Simulation summary

Crystal	Case	Theory	Remark	Result
normal Si-Si bond close to the Si(001)/SiO2 interface in model 3	1.6 Å into the Si from interface 1, total charge 0, reaction: Si-Si + NH3 → Si-NH2 + H-Si	r2SCAN + transition-state theory with a kT/h prefactor	one path at one site in one model; more than one step, with one saddle converged; not checked against measurements	log10 of the ZPE-corrected forward rate constant in s⁻¹ at 125 °C -19.9; log10 of the ZPE-corrected forward rate constant in s⁻¹ at 400 °C -6.3; log10 of the backward rate constant in s⁻¹, including ZPE correction, at 125 °C -7.7; log10 of the backward rate constant in s⁻¹, including ZPE correction, at 400 °C 0.9
an O vacancy near the interface of GeO2 on Ge(001) (model 2)	1.5 Å into the Ge from interface 1, total charge 0, reaction: Ge-Ge + H2O → Ge-OH + H-Ge	r2SCAN+rVV10 + transition-state theory with a kT/h prefactor	one path at one site in one model; not checked against measurements	log10 of the ZPE-corrected forward rate constant in s⁻¹ at 125 °C -11.6; log10 of the ZPE-corrected forward rate constant in s⁻¹ at 400 °C -1.3